Calculated properties

CoNiAgIr (space group Pmm2), -0.5% uniaxial strain along [010]
functional: LDA
net magnetization: 0.63 μB per atom

silver indium selenide (space group R-3m), +1.5% biaxial strain in the (11-20) plane, other dimensions held
functional: r2SCAN
wavenumber of the lowest-lying optical phonon at the Brillouin zone centre (negative if imaginary): 29.20 1/cm

cesium azide (space group R-3m)
functional: PBEsol
remark: doubtful: two programs disagree under PBEsol
orientationally averaged effective hole mass (harmonic average): 2.167 m₀
Hill-averaged Poisson ratio: 0.415

vanadium aluminum carbide MAX phase, +4.5% uniaxial strain along [1-100]
functional: PBEsol
wavenumber of the lowest-lying optical phonon at the Brillouin zone centre (negative if imaginary): 109.2 1/cm